DFT results

Calculations on an O atom (neighbours Ga at 1.84 Å (which has 4 O), Ga at 1.84 Å (4 O), Zn at 1.99 Å (4 O)) in amorphous oxide with a metal composition of In:Ga:Zn = 4:2:3 (defect-free, quenched sample 3, 1 eV broadening, energy scale calibrated to ZnO's measured peak) with r2SCAN with a full core hole (remark: not checked against measurements; a learned potential made the glass) yield a peak absorption cross section at the oxygen K edge (1st peak out of 2) of 1.29 Mb and an O K-edge XAS peak cross-section (peak 2 of 2) of 0.39 Mb.
Calculations on gaseous AlMeI2⁺ (doublet, cation of: diiodo(methyl)aluminium) with ωB97X-D3(BJ) yield a r(Al-C) of 1.907 angstrom, a distance from central Al to ligand I of 2.484 angstrom, a C–Al–I interatomic angle of 139 deg and a ∠I–Al–I of 81 deg.
With DD-RSH-CAM, we obtain for a K interstitial defect (K_i) in α-Al2O3 [R-3c, no. 167] (remark: a lower state may be missing; the carriers may be the host's own; a further charge may be stable; this method missed its lab check) a q_max (stable charge states) of 1 e and a q_min (lowest stable charge state) of 0.00 e.
With HSE06 on r2SCAN geometries, we obtain for an O atom (bonded to 3 Ga at 1.80 to 1.98 Å) in amorphous In-Ga-O with In:Ga = 1:5 (defect-free, quenched sample 1) (remark: such values missed their lab check; a learned potential made the glass) an electric quadrupole coupling constant C_Q of the O-17 nucleus of 5.50 MHz.
With RPBE//rev-vdW-DF2, we obtain for the decomposition of surface-bound Al(CH3)F to surface-bound Al(CH3) and fluorine adatom on Mo(110) a forward activation barrier from the adsorbed reactant of 0.49 eV.
With HSE06-D3(BJ)//r2SCAN+rVV10, we obtain for tricarbonyl(trimethylenemethane)ruthenium adsorbed on amorphous WO3 with 4.1 OH per nm² (a model of tungsten's native oxide) (1.46 nm² cell) (remark: not checked against measurements; one patch of a glass that a learned potential made) an E_ads of the molecule (negative = bound) of -0.64 eV.
Calculations on a two-atom system of uncharged Ar and Tc in free space (lowest electronic state found, the interaction energy over the bare nuclei's repulsion) with scalar-relativistic r2SCAN (remark: not checked against measurements) yield an interatomic screening function at 0.25 Å separation of 0.186, an interatomic screening function at 0.3 Å separation of 0.148, an interatomic screening function at 0.35 Å separation of 0.120, an interatomic screening function at 0.4 Å separation of 0.0954, an interatomic screening function at 0.45 Å separation of 0.0767 and an interatomic screening function at 0.5 Å separation of 0.0628.
With HSE06 on r2SCAN+rVV10 geometries, we obtain for B3-type AlN with cation-site occupancies of 4.17% Ca and 4.17% Si (stress-free, one quasi-random Al44Ca2Si2N48 cell) (remark: not checked against measurements) a VBO vs. wurtzite phase, anion-site alignment of 0.59 eV and a conduction band minimum relative to that of the wurtzite phase, anion-aligned of -1.10 eV.